Q: What does r2SCAN give for a (11-22)-oriented Mn<sub>2</sub>BiO<sub>6</sub> surface in P-31m, No. 162?
A: The E<sub>surf</sub> is 0.8 J/m^2.

Q: What does r2SCAN give for Bi<sub>3</sub>Ca<sub>4</sub> in I-43d, No. 220?
A: The magnetization M is 0.0 μB per atom.

Task: estimate the r2SCAN result for GaSc<sub>4</sub>S<sub>3</sub> in P6<sub>3</sub>/mmc, No. 194.
Answer: shear modulus 58 GPa and tensile modulus 144 GPa

Task: estimate the HSE06 result for VLiP<sub>2</sub>O<sub>7</sub> in P2<sub>1</sub>, No. 4.
Answer: theoretical smallest valence-to-conduction band separation at the same k-point 3.37 eV

Task: estimate the r2SCAN result for Ir<sub>3</sub>YP in I4mm, No. 107.
Answer: phonon-limited resistivity at room temperature along the most conductive direction (r2SCAN) 27.54 uOhm cm, ρ<sub>max</sub>/ρ<sub>min</sub> over crystal directions in r2SCAN 1.97, r2SCAN electron-phonon resistivity at 77 K in the Ziman approximation 5.80 uOhm cm, phonon-limited temperature coefficient of resistivity α (r2SCAN, 300 K) 0.360 % per K, electron transport lifetime τ<sub>tr</sub> at room temperature (Drude model, r2SCAN) 11.9 fs and Drude plasma frequency calculated with r2SCAN 3.53 eV

Task: estimate the r2SCAN result for AuBiO<sub>2</sub> in C2/c, No. 15.
Answer: shear modulus 11 GPa and tensile modulus 28 GPa

Task: estimate the r2SCAN result for Ra<sub>2</sub>Ge in Fm-3m, No. 225.
Answer: ρ 6.20 g/cm3, decomposition energy ΔE<sub>d</sub> (compound minus competing phases) 22 meV/atom, atomisation energy per atom 2.72 eV atom⁻¹ and N(E<sub>F</sub>) 0.07 per eV per atom

Q: What does r2SCAN give for a (310)-oriented NbTi<sub>4</sub>C<sub>4</sub> surface in I4/m, No. 87?
A: The E<sub>surf</sub> is 2.1 J/m^2.

Task: estimate the r2SCAN+U result for Ba<sub>2</sub>CuP<sub>2</sub>O<sub>8</sub> in C2/m, No. 12.
Answer: largest local moment 0.72 Bohr magnetons, saturation magnetic polarisation J<sub>s</sub> 0.00 T and E(lowest non-FM order) − E(FM) -10 meV per magnetic atom

Task: estimate the a thermal average over PBEsol's bands (fitted to HSE06's) result for SnSe<sub>2</sub> in R-3m, No. 166.
Answer: n-type conductivity effective mass from HSE06 bands 0.333 m0

Task: estimate the r2SCAN, Reuss's bound at 300 K result for Ti8GeSi7 in P-1.
Answer: r2SCAN Reuss-averaged bulk modulus at room temperature 145.8 GPa

Q: What does r2SCAN give for TaYN<sub>2</sub> in Pnma, No. 62?
A: The electron-phonon resistivity at room temperature along the direction of highest conductivity is 49.10 uOhm cm.

Task: estimate the G0W0@r2SCAN result for Hf<sub>3</sub>NaN<sub>4</sub> in P6<sub>3</sub>/mmc, No. 194.
Answer: hot-electron lifetime at 2 eV (G0W0) 3.9 fs, electron λ<sub>inel</sub> (2 eV, G₀W₀) 1.9 nm and electron λ<sub>inel</sub> (5 eV, G₀W₀) 0.6 nm

Q: What does Meep, on r2SCAN+rVV10 with the gap of HSE06 give for IrSbSe4 in P21/c?
A: The wire-grid polarizer extinction ratio at 193 nm is 16.6 dB and the wire-grid polarizer transmittance at 193 nm is 28 %.

Q: What does r2SCAN give for a (110)-oriented ZnMg<sub>3</sub>Sc<sub>4</sub> surface in P4/mmm, No. 123?
A: The work function Φ is 3.8 eV.

Q: What does r2SCAN give for NbScGe in I4/mmm, No. 139 (remark: the magnetic order is undecided)?
A: The largest local moment is 0.18 Bohr magnetons, the saturation magnetic polarisation J<sub>s</sub> is 0.00 T, the absolute value of the spin polarization at E<sub>F</sub> is 0.00 % and the E(lowest non-FM order) − E(FM) is -4 meV per magnetic atom.

Q: What does r2SCAN+rVV10 give for CdCu<sub>2</sub>O<sub>4</sub> in I4<sub>1</sub>/a, No. 88?
A: The ρ is 6.83 g/cm3, the decomposition energy ΔE<sub>d</sub> (compound minus competing phases) is -66 meV/atom and the atomisation energy per atom is 3.89 eV atom⁻¹.

Q: What does r2SCAN give for Hf<sub>3</sub>ScSi<sub>4</sub> in Pm, No. 6?
A: The formation enthalpy is -0.8 eV atom⁻¹.

Q: What does r2SCAN give for ZrSc<sub>2</sub>N<sub>3</sub> in Immm, No. 71?
A: The ρ is 5.33 g/cm3, the decomposition energy ΔE<sub>d</sub> (compound minus competing phases) is -1 meV/atom, the atomisation energy per atom is 6.83 eV atom⁻¹ and the N(E<sub>F</sub>) is 0.19 per eV per atom.

Q: What does r2SCAN give for La<sub>2</sub>O<sub>2</sub>Te in I4/mmm, No. 139?
A: The ρ is 6.47 g/cm3, the decomposition energy ΔE<sub>d</sub> (compound minus competing phases) is -220 meV/atom and the atomisation energy per atom is 6.46 eV atom⁻¹.

Q: What does anisotropic Eliashberg theory in r2SCAN give for TcTiB<sub>2</sub> in Pnma, No. 62?
A: The T<sub>c</sub> (anisotropic Eliashberg, r2SCAN) is 1.9 K.

Task: estimate the r2SCAN result for CdAg<sub>2</sub>SiTe<sub>3</sub>S in Cm, No. 8.
Answer: theoretical energy gap 0.7 eV

Task: estimate the r2SCAN result for Ag<sub>2</sub>RbPO<sub>4</sub> in I-42m, No. 121.
Answer: theoretical energy gap 1.5 eV

Q: What does r2SCAN give for the (10-11) surface of CoAs2O6 in P-31m?
A: The E<sub>surf</sub> is 1.0 J/m^2.